orthorhombic NaBe₂BC₂ (100) (space group Pnma, No. 62) was studied in r2SCAN meta-GGA, where its VBM depth below vacuum equals 2.81 eV.

trigonal Cr₂Ge (space group P31m, No. 157) was studied in r2SCAN meta-GGA, where its calculated density equals 6.68 g/cm3, its decomposition energy ΔEd (compound minus competing phases) equals -3 meV per atom, its cohesive energy (E_coh) equals 3.63 eV atom⁻¹ and its Fermi-level density of states equals 0.35 per eV per atom.

Within r2SCAN meta-GGA, BaMn3S4 (space group Ama2) is found to have a net magnetization of 0.00 μB per atom.

Within r²SCAN+rVV10, hexagonal Mg₄InPSe₄ (space group P6₃mc, No. 186) is found to have a calculated density of 3.57 g/cm3, a decomposition energy ΔEd (compound minus competing phases) of 39 meV per atom and a cohesive energy (E_coh) of 3.64 eV atom⁻¹.